DFT results

## Mg2SeTe in I-42d
HSE results
G_H: 15.50 GPa
Young's modulus (Voigt–Reuss–Hill average): 41.52 GPa
c11: 55.26 GPa
c12: 36.93 GPa
c13: 36.96 GPa
c33: 54.96 GPa

## C40 tantalum disilicide in P6422, gold on the tantalum site, 11.1% Au-doped
r²SCAN results
lattice parameter along the a axis: 4.759 Å
cell length c: 6.644 Å
mean dopant-site bond length (CN = 10): 2.772 Å
relative change in volume per atom: 0.694 %

## (010) monoclinic NiRuMo surface in P21/m, d_slab = 4.2 Å
r²SCAN+rVV10 results
workfunction: 4.82 eV

## RuIrO4 in I41md, (100) surface, 9.5 Å film
r²SCAN results
near-Fermi-level density of states (DOS, window half-width ≈ 0.2 eV): 0.597 states/eV per atom

## (100) tetragonal CoLa4Te2 surface in I4/mmm, d_slab = 4.8 Å
GGA-PBEsol results
computed band gap E_g: 0.00 eV

## rhombohedral Al3Ga2N5 in R3m, neutral nitrogen-site vacancy (site 1 of 5), supercell size: 40 atoms, reference: pure elements
r²SCAN+D3(BJ) results
E_form: 4.33 eV

## (10-10) hexagonal AlLa6Te2 surface in P-62m, d_slab = 14.9 Å
HSE results
near-Fermi-level density of states (DOS, window half-width ≈ 0.2 eV): 0.945 states/eV per atom

## orthorhombic VO2 (vanadium dioxide) in Cmcm, (110) face, d_slab = 4.7 Å
r²SCAN results
surface energy: 0.58 J/m2

## hexagonal AgAu5 in P-6m2, platinum on the silver site, 1/4 substitution
MACE-MPA-0 (machine-learned potential) results
ΔE_sub: 0.17 eV

## Ba3Ru2NiO9 in P-3m1
r²SCAN-L results
remark: not the ground state
highest spin moment of any atom: 1.905 μ_B

## (100) tetragonal Sn3FeCa surface in I4mm, d_slab = 4.7 Å
SCAN+rVV10 results
remark: doubtful: it includes the strain energy of another functional's geometry
surface energy: 0.71 J/m2

## Sr4GaBi in C2/c, Ge substituting for Bi, 1 in 4
HSE results
ΔE_sub: 1.11 eV

## tetragonal AlWTa2 in P4/mmm, neutral antisite tantalum on the aluminum sublattice, supercell of 32 atoms
r²SCAN results
near-Fermi-level density of states (DOS, window half-width ≈ 0.4 eV): 0.548 states/eV per atom

## monoclinic ZrHf3O8 in Pm, phosphorus on the oxygen site (site 2 of 8), 1/16 substitution
GGA-PBEsol results
ΔE_sub: 7.86 eV

## (101) tetragonal RhLaAsF surface in P4/nmm, d_slab = 10.9 Å
MS-B86bl results
near-Fermi-level density of states (DOS, window half-width ≈ 0.2 eV): 0.308 states/eV per atom

## rhombohedral Fe4Mn3 in R3m
MACE-MPA-0 (machine-learned potential) results
remark: not the ground state
c44: 62.04 GPa
Poisson's ratio (Hill): 0.272
polycrystalline longitudinal elastic wave velocity v_l: 5.300 km/s
transverse sound velocity v_t of the polycrystalline aggregate: 2.966 km/s
Debye temperature from elastic wave velocities: 445.0 K